Q: What does PBEsol ΔSCF on HSE06 geometries give for an O atom (bonded to 1 H at 0.96 Å and 2 In at 2.10 to 2.19 Å; bonded to the added H; 4.0 Å into the amorphous InGaZnO4 from the interface) at an O vacancy with added 2 H (charge +4; 6.0 Å into the amorphous InGaZnO4 from the interface) in a stack of SiO2 on InGaZnO4 (both amorphous) (remark: atoms' shifts narrowly missed their lab check; one small model of the interface; includes a wider rearrangement of the stack; an unsure alignment; the passivant doesn't stay bonded at the defect)?
A: The XPS binding-energy shift of O 1s from the same atom's defect-free value is 1.85 eV, the O 1s binding-energy shift excluding final-state screening, vs. the same atom with no defect is 1.20 eV and the final-state term of ΔEB(O 1s) relative to the same atom in the defect-free model is 0.65 eV.

Q: What does a mean-field microkinetic model on RPBE//rev-vdW-DF2 (worse than guessing on published processes) give for thermal ALD of CoAl on Al/Co-terminated CoAl(110) with the dosing sequence Co(η5-C5H5)2 → AlCl3 → H2 (doses: 10 Pa for 2 s then 100 Pa for 10 s then 100 Pa for 10 s, with 5 s purges) (remark: this model missed its lab check; the model has no sink for the precursor's carbon, so any that stays limits growth; no growth of CoAl; that may be false, as this functional puts deposition too far uphill; not yet steady)?
A: The net Co loading per cycle at T = 400 °C is 0.024 atoms/nm².